First-principles data

We ran r2SCAN on Nb₂Ag₂Hg₇Pb₅S₄ (001) [#6] (another cut) and found that its surface energy is 0.27 J/m².